crystal; symmetry; case; functional; remark; result
monoclinic HfZrO4; Pc; pair made of hafnium-site yttrium and hafnium-site tungsten, an ordered alloy; DFT-HSE06; -; "binding energy E_b (W_Hf²⁺ + Y_Hf⁻ ⇌ (W_Hf-Y_Hf)⁺, energy cost of separating the pair) 0.44 eV; binding energy E_b (W_Hf⁺ + Y_Hf⁻ ⇌ (W_Hf-Y_Hf)⁰, energy cost of separating the pair) 0.25 eV; binding energy E_b (W_Hf⁰ + Y_Hf⁻ ⇌ (W_Hf-Y_Hf)⁻, energy cost of separating the pair) 0.01 eV; binding energy E_b (W_Hf⁻ + Y_Hf⁻ ⇌ (W_Hf-Y_Hf)²⁻, energy cost of separating the pair) -0.09 eV"
rhombohedral SmOF; R-3m; fluorine monovacancy; DFT-HSE06; "further charges may be stable; 4f levels left out"; "(+/0) donor level above the valence band 4.87 eV; (+/0) donor level below the conduction band 1.37 eV; (0/−) acceptor level above the valence band 5.49 eV; (0/−) acceptor level below the conduction band 0.75 eV"
tetragonal Cr5B3(110); I4/mcm; terminated by half a layer of Cr, with Cr2B2 beneath and, on the other side, terminated by half a layer of Cr, with B beneath; DFT-r2SCAN; -; "mean E_surf 3.94 J m⁻²; mean surface stress (f_xx + f_yy)/2 (tension positive) 3.3 N/m"
β-GaAlO3; -; aluminum self-interstitial, in the growth that favours it most; r²SCAN with HSE06 band edges; further charges may be stable; E_form (E_F at midgap) 2.69 eV